Calculated properties

At the r2SCAN meta-GGA level, the 11 O atoms (those within 4 Å of the defect) at interstitial H (charge -1; as H on metal; nearest metals Zn at 1.7 Å, Zn at 1.8 Å, Zn at 1.9 Å, Zn at 2.4 Å and Ga at 3.1 Å) in amorphous In-Ga-Zn oxide (In:Ga:Zn = 1:3:6) (remark: not checked against measurements; a learned potential made the glass; usually not the lowest form at this charge; includes a lasting rearrangement of the glass; without the cell's charged background, about 0.2 eV higher per unit of positive charge) shows an average O 1s XPS binding-energy shift (initial-state approximation, referenced to the same atoms without the defect) of -0.14 eV.
According to r2SCAN meta-GGA, the 10 O atoms (those within 4 Å of the defect) at an O vacancy (charge +2; the missing O was bonded to 1 In and 3 Ga; nearest metals In at 2.0 Å, Ga at 2.3 Å, Ga at 2.3 Å, Ga at 2.6 Å and Ga at 3.4 Å) in amorphous In-Ga-Zn oxide (In:Ga:Zn = 1:2:1) (remark: not checked against measurements; a learned potential made the glass; includes a lasting rearrangement of the glass; without the cell's charged background, about 0.2 eV higher per unit of positive charge) has an average O 1s XPS binding-energy shift (initial-state approximation, referenced to the same atoms without the defect) of 0.15 eV.
According to r2SCAN meta-GGA, the 10 O atoms (those within 4 Å of the defect) at interstitial H (charge -1; as H on metal; nearest metals Ga at 1.7 Å, Zn at 1.7 Å, Ga at 2.5 Å, In at 3.5 Å and In at 3.6 Å) in In-Ga-Zn oxide (amorphous, 2:3:1 metal atomic ratio) (remark: not checked against measurements; a learned potential made the glass; usually not the lowest form at this charge; includes a lasting rearrangement of the glass; without the cell's charged background, about 0.2 eV higher per unit of positive charge) has an average O 1s XPS binding-energy shift (initial-state approximation, referenced to the same atoms without the defect) of -0.09 eV.
At the r2SCAN meta-GGA level, the 13 non-hydroxyl O atoms (those within 4 Å of the defect) at interstitial H (charge -1; as a hydroxyl; nearest metals Zn at 2.5 Å, Zn at 2.5 Å, Zn at 2.6 Å, Zn at 2.6 Å and Zn at 2.9 Å) in non-crystalline Ga-Zn oxide of metal composition Ga:Zn = 1:5 (remark: not checked against measurements; a learned potential made the glass; it may ionize in a larger cell; metals trap two of the electrons, and in HSE06 such forms are almost never as stable as charge +1; includes a lasting rearrangement of the glass; without the cell's charged background, about 0.2 eV higher per unit of positive charge) shows an average O 1s XPS binding-energy shift (initial-state approximation, referenced to the same atoms without the defect) of -0.09 eV.
At the r2SCAN meta-GGA level, the 12 O atoms (those within 4 Å of the defect) at an O vacancy (charge 0; the missing O was bonded to 4 In; nearest metals In at 1.9 Å, In at 2.3 Å, In at 2.5 Å, In at 2.7 Å and Zn at 3.1 Å) in non-crystalline In-Zn oxide of metal composition In:Zn = 5:1 (remark: not checked against measurements; a learned potential made the glass; it may ionize in a larger cell) shows an average O 1s XPS binding-energy shift (initial-state approximation, referenced to the same atoms without the defect) of 0.08 eV.
At the r2SCAN meta-GGA level, the 90 O atoms in In-Ga-Zn oxide (amorphous, 1:1:2 metal atomic ratio) (pristine, quenched model 8) (remark: not checked against measurements; a learned potential made the glass) shows an O 1s XPS binding energy shift from the all-O average (initial-state approximation, mean of the 5 sites coordinated to 4 Zn) of -0.03 eV.
At the r2SCAN meta-GGA level, the 16 O atoms (those within 4 Å of the defect) at an O vacancy with one H 3.9 Å away (charge -1; as H on metal; the missing O was bonded to 2 Ga and 1 Zn; the metals nearest to the vacant site are Zn at 1.2 Å, Ga at 1.8 Å, Ga at 2.2 Å, Zn at 3.1 Å and Zn at 3.6 Å) in In-Ga-Zn oxide (amorphous, 1:3:2 metal atomic ratio) (remark: not checked against measurements; a learned potential made the glass; metals trap two of the electrons, and in HSE06 such forms are almost never as stable as charge +1; includes a lasting rearrangement of the glass; without the cell's charged background, about 0.2 eV higher per unit of positive charge) shows an average O 1s XPS binding-energy shift (initial-state approximation, referenced to the same atoms without the defect) of 0.03 eV.
At the r2SCAN meta-GGA level, the 12 O atoms (those within 4 Å of the defect) at an O vacancy (charge 0; the missing O was bonded to 2 In and 2 Zn; nearest metals In at 1.5 Å, In at 2.0 Å, Zn at 2.5 Å, Zn at 2.9 Å and Zn at 3.0 Å) in amorphous In-Zn oxide (In:Zn = 1:3) (remark: not checked against measurements; a learned potential made the glass; includes a lasting rearrangement of the glass) shows an average O 1s XPS binding-energy shift (initial-state approximation, referenced to the same atoms without the defect) of 0.08 eV.
At the r2SCAN meta-GGA level, the 12 O atoms (those within 4 Å of the defect) at an O vacancy holding one H (charge -1; as H on metal; the missing O was bonded to 1 In, 1 Ga and 1 Zn; nearest metals Zn at 1.7 Å, In at 2.0 Å, Ga at 2.6 Å, Ga at 3.4 Å and Ga at 3.6 Å) in a-InGaZnO$_{4}$ (cooling rate 3 K/ps) (remark: not checked against measurements; a learned potential made the glass; metals trap two of the electrons, and in HSE06 such forms are almost never as stable as charge +1; without the cell's charged background, about 0.2 eV higher per unit of positive charge) shows an average O 1s XPS binding-energy shift (initial-state approximation, referenced to the same atoms without the defect) of -0.12 eV.
At the r2SCAN meta-GGA level, the 11 non-hydroxyl O atoms (those within 4 Å of the defect) at interstitial H (charge +1; as a hydroxyl; nearest metals Ga at 2.4 Å, In at 2.6 Å, In at 2.8 Å, In at 2.9 Å and Zn at 3.2 Å) in amorphous In-Ga-Zn oxide (In:Ga:Zn = 10:1:1) (remark: not checked against measurements; a learned potential made the glass; includes a lasting rearrangement of the glass; without the cell's charged background, about 0.2 eV higher per unit of positive charge) shows an average O 1s XPS binding-energy shift (initial-state approximation, referenced to the same atoms without the defect) of 0.00 eV.
At the r2SCAN meta-GGA level, the 13 O atoms (those within 4 Å of the defect) at an O vacancy (charge +2; the missing O was bonded to 1 In and 2 Ga; nearest metals Ga at 1.8 Å, In at 2.1 Å, Ga at 2.6 Å, Ga at 3.2 Å and In at 3.3 Å) in non-crystalline In-Ga oxide of metal composition In:Ga = 1:2 (remark: not checked against measurements; a learned potential made the glass; includes a lasting rearrangement of the glass; without the cell's charged background, about 0.2 eV higher per unit of positive charge) shows an average O 1s XPS binding-energy shift (initial-state approximation, referenced to the same atoms without the defect) of 0.21 eV.
According to r2SCAN meta-GGA, the 12 O atoms (those within 4 Å of the defect) at an O vacancy (charge 0; the missing O was bonded to 3 Ga; nearest metals Ga at 1.4 Å, Ga at 1.5 Å, Ga at 2.8 Å, Ga at 3.2 Å and Ga at 3.3 Å) in Ga$_{2}$O$_{3}$ in the amorphous state (remark: not checked against measurements; a learned potential made the glass) has an average O 1s XPS binding-energy shift (initial-state approximation, referenced to the same atoms without the defect) of 0.12 eV.
At the r2SCAN meta-GGA level, the 12 O atoms (those within 4 Å of the defect) at an O vacancy (charge +2; the missing O was bonded to 2 In and 2 Zn; nearest metals In at 2.4 Å, In at 2.4 Å, Zn at 2.5 Å, Zn at 2.5 Å and Zn at 2.8 Å) in non-crystalline In-Zn oxide of metal composition In:Zn = 1:2 (remark: not checked against measurements; a learned potential made the glass; includes a lasting rearrangement of the glass; without the cell's charged background, about 0.2 eV higher per unit of positive charge) shows an average O 1s XPS binding-energy shift (initial-state approximation, referenced to the same atoms without the defect) of 0.12 eV.
According to r2SCAN meta-GGA, the 10 O atoms (those within 4 Å of the defect) at interstitial H (charge -1; as H on metal; nearest metals Ga at 1.6 Å, Zn at 2.9 Å, Zn at 3.1 Å, Ga at 3.2 Å and Zn at 3.4 Å) in non-crystalline Ga-Zn oxide of metal composition Ga:Zn = 1:2 (remark: not checked against measurements; a learned potential made the glass; usually not the lowest form at this charge; without the cell's charged background, about 0.2 eV higher per unit of positive charge) has an average O 1s XPS binding-energy shift (initial-state approximation, referenced to the same atoms without the defect) of -0.12 eV.
According to r2SCAN meta-GGA, the 14 O atoms (those within 4 Å of the defect) at interstitial H (charge -1; as H on metal; nearest metals In at 1.8 Å, Ga at 2.0 Å, Zn at 2.0 Å, Ga at 2.8 Å and Ga at 3.1 Å) in In-Ga-Zn oxide (amorphous, 3:2:1 metal atomic ratio) (remark: not checked against measurements; a learned potential made the glass; usually not the lowest form at this charge; without the cell's charged background, about 0.2 eV higher per unit of positive charge) has an average O 1s XPS binding-energy shift (initial-state approximation, referenced to the same atoms without the defect) of 0.02 eV.
At the r2SCAN meta-GGA level, the 12 non-hydroxyl O atoms (those within 4 Å of the defect) at interstitial H (charge +1; as a hydroxyl; nearest metals Ga at 2.5 Å, In at 2.5 Å, Ga at 2.8 Å, Zn at 2.9 Å and In at 2.9 Å) in amorphous In-Ga-Zn oxide (In:Ga:Zn = 2:1:3) (remark: not checked against measurements; a learned potential made the glass; without the cell's charged background, about 0.2 eV higher per unit of positive charge) shows an average O 1s XPS binding-energy shift (initial-state approximation, referenced to the same atoms without the defect) of 0.16 eV.
According to r2SCAN meta-GGA, the 11 O atoms (those within 4 Å of the defect) at an O vacancy (charge 0; the missing O was bonded to 2 In and 2 Ga; nearest metals Ga at 1.6 Å, Ga at 1.7 Å, In at 2.6 Å, In at 2.8 Å and Ga at 3.4 Å) in non-crystalline In-Ga oxide of metal composition In:Ga = 2:1 (remark: not checked against measurements; a learned potential made the glass; includes a lasting rearrangement of the glass) has an average O 1s XPS binding-energy shift (initial-state approximation, referenced to the same atoms without the defect) of 0.01 eV.
According to r2SCAN meta-GGA, the 12 O atoms (those within 4 Å of the defect) at an O vacancy (charge +2; the missing O was bonded to 3 Ga and 1 Zn; nearest metals Ga at 1.9 Å, Ga at 2.3 Å, Zn at 2.5 Å, Ga at 2.8 Å and Ga at 3.0 Å) in non-crystalline Ga-Zn oxide of metal composition Ga:Zn = 5:1 (remark: not checked against measurements; a learned potential made the glass; includes a lasting rearrangement of the glass; without the cell's charged background, about 0.2 eV higher per unit of positive charge) has an average O 1s XPS binding-energy shift (initial-state approximation, referenced to the same atoms without the defect) of 0.10 eV.
According to r2SCAN meta-GGA, the 12 O atoms (those within 4 Å of the defect) at interstitial H (charge -1; as H on metal; nearest metals In at 1.9 Å, In at 2.0 Å, In at 2.8 Å, In at 3.0 Å and In at 3.3 Å) in In$_{2}$O$_{3}$ in the amorphous state (remark: not checked against measurements; a learned potential made the glass; usually not the lowest form at this charge; without the cell's charged background, about 0.2 eV higher per unit of positive charge) has an average O 1s XPS binding-energy shift (initial-state approximation, referenced to the same atoms without the defect) of -0.12 eV.
According to r2SCAN meta-GGA, the 13 O atoms (those within 4 Å of the defect) at an O vacancy (charge +2; the missing O was bonded to 2 In, 1 Ga and 1 Zn; nearest metals Zn at 2.2 Å, Ga at 2.3 Å, In at 2.5 Å, In at 2.5 Å and Ga at 3.2 Å) in In-Ga-Zn oxide (amorphous, 4:1:1 metal atomic ratio) (remark: not checked against measurements; a learned potential made the glass; includes a lasting rearrangement of the glass; without the cell's charged background, about 0.2 eV higher per unit of positive charge) has an average O 1s XPS binding-energy shift (initial-state approximation, referenced to the same atoms without the defect) of -0.03 eV.
According to r2SCAN meta-GGA, the 10 O atoms (those within 4 Å of the defect) at interstitial H (charge -1; as H on metal; nearest metals Zn at 1.7 Å, Zn at 1.9 Å, In at 2.3 Å, Zn at 2.5 Å and Zn at 3.1 Å) in In-Ga-Zn oxide (amorphous, 5:1:6 metal atomic ratio) (remark: not checked against measurements; a learned potential made the glass; usually not the lowest form at this charge; includes a lasting rearrangement of the glass; without the cell's charged background, about 0.2 eV higher per unit of positive charge) has an average O 1s XPS binding-energy shift (initial-state approximation, referenced to the same atoms without the defect) of 0.08 eV.
At the r2SCAN meta-GGA level, the 108 O atoms in amorphous In-Ga oxide (In:Ga = 1:5) (defect-free, quenched sample 8) (remark: not checked against measurements; a learned potential made the glass) shows an O 1s XPS binding energy shift from the all-O average (initial-state approximation, mean of the 50 sites coordinated to 3 Ga) of 0.05 eV, an O 1s XPS binding energy shift from the all-O average (initial-state approximation, mean of the 4 sites coordinated to 4 Ga) of 0.25 eV, an initial-state O 1s core-electron binding energy (CEBE) relative to the mean of all O atoms, averaged across the 6 with bonds to 2 In and 1 Ga of -0.50 eV, an initial-state O 1s core-electron binding energy (CEBE) relative to the mean of all O atoms, averaged across the 3 with bonds to 2 In and 2 Ga of 0.34 eV, an initial-state O 1s core-electron binding energy (CEBE) relative to the mean of all O atoms, averaged across the 38 with bonds to 1 In and 2 Ga of -0.01 eV and an initial-state O 1s core-electron binding energy (CEBE) relative to the mean of all O atoms, averaged across the 3 with bonds to 1 In and 3 Ga of -0.11 eV.
At the r2SCAN meta-GGA level, the 10 non-hydroxyl O atoms (those within 4 Å of the defect) at interstitial H (charge -1; as a hydroxyl; nearest metals In at 2.6 Å, In at 2.8 Å, In at 2.8 Å, In at 2.8 Å and In at 3.2 Å) in non-crystalline In-Zn oxide of metal composition In:Zn = 2:1 (remark: not checked against measurements; a learned potential made the glass; it may ionize in a larger cell; metals trap two of the electrons, and in HSE06 such forms are almost never as stable as charge +1; includes a lasting rearrangement of the glass; without the cell's charged background, about 0.2 eV higher per unit of positive charge) shows an average O 1s XPS binding-energy shift (initial-state approximation, referenced to the same atoms without the defect) of -0.13 eV.
According to r2SCAN meta-GGA, the 13 O atoms (those within 4 Å of the defect) at an O vacancy (charge 0; the missing O was bonded to 3 In; nearest metals In at 1.9 Å, In at 1.9 Å, In at 2.3 Å, Zn at 3.5 Å and Zn at 3.5 Å) in In-Ga-Zn oxide (amorphous, 3:1:2 metal atomic ratio) (remark: not checked against measurements; a learned potential made the glass) has an average O 1s XPS binding-energy shift (initial-state approximation, referenced to the same atoms without the defect) of 0.00 eV.